Calculated properties

ordered Hf0.5Zr0.5O2 (I41/a, tetragonal) by LAK (remark: doubtful: it includes the strain energy of another functional's geometry) -> ΔE_f -3.83 eV atom⁻¹